Simulation summary

| Formula | Space group | System | Functional | Remark | Result |
|---|---|---|---|---|---|
| IIn | - | 2D slab, under an in-plane biaxial strain of +1.6% | PET-OMAD-S (machine-learned potential) | - | energy relative to the unstrained cell 2.649 meV/atom; mean in-plane stress, positive in tension 0.449 N/m |
| AsNbO4 | P-1, no. 2 | - | r2SCAN+D3(BJ)-ATM | - | energy of formation -2.20 eV/atom |
| ScNbO4 | P-4m2 | at 4 GPa | DFT (LDA) | doubtful | mean electron mass 0.56 m_e |
| Ag3CdSnZn3 | Pmm2, no. 25 | - | DFT (LDA) | doubtful | density of states within about 0.2 eV of the Fermi level 0.272 states/eV per atom |